[r²SCAN with a full core hole] In-Ga-Zn oxide (amorphous, 2:1:1 metal atomic ratio), O atom (neighbours Ga at 2.01 Å (which has 5 O), In at 2.03 Å (4 O), In at 2.27 Å (5 O), In at 2.27 Å (5 O); 2.59 Å from the defect) at an O vacancy (charge 0; the missing O was bonded to 4 In; nearest metals In at 1.7 Å, In at 1.9 Å, In at 2.4 Å, In at 2.7 Å and In at 3.6 Å), broadened by 1 eV, energy scale aligned to the experimental peak of ZnO (remark: not checked against measurements; a learned potential made the glass): X-ray absorption cross-section σ at O K-edge peak 1 of 3 = 0.79 Mb, oxygen K-edge photoabsorption cross section at peak 2 of 3 = 0.97 Mb, peak absorption cross section σ_peak at the oxygen K edge (3rd peak out of 3) = 0.73 Mb
[r²SCAN] In-Ga-Zn oxide (amorphous, 3:1:1 metal atomic ratio), In atom (bonded to 5 O at 2.06 to 2.35 Å), defect-free quenched configuration #4 (remark: such values missed their lab check, which had only other elements; a learned potential made the glass): indium-115 quadrupolar coupling C_Q = -286 MHz, EFG asymmetry parameter η = 0.31
[HSE06 on r²SCAN geometries] amorphous oxide of Ga and Zn in the atomic ratio 5:1, Ga atom (bonded to 4 O; 3.60 Å from the defect) at an O vacancy (charge +2; the missing O was bonded to 2 Ga and 1 Zn; nearest metals Ga at 2.0 Å, Zn at 2.4 Å, Ga at 2.9 Å, Ga at 3.0 Å and Ga at 3.1 Å) (remark: such values missed their lab check; a learned potential made the glass; includes a lasting rearrangement of the glass): ⁷¹Ga quadrupolar coupling constant C_Q = 16.8 MHz
[LC-ωPBE-D3(BJ)/SMD//B3LYP-D4] hydrolytic cleavage of the Si-C bond in aqueous Si(OH)3-CH3 (a cluster representing a low-k OSG dielectric), associative mechanism, in pure water, 3 extra water molecules treated explicitly (remark: this method missed its lab check): G(reactant complex) − G(separated reactants) at 25 °C = 15.6 kJ/mol, Gibbs free energy change for forming the intermediate adduct from the separated reactants at 25 °C = 115.4 kJ/mol, Gibbs free energy change ΔG on going from the separated reactants to the second TS (Si–C scission and hydrogen transfer) at 25 °C = 207.9 kJ/mol, ΔG_PC relative to isolated reactants (T = 25 °C) = -70.3 kJ/mol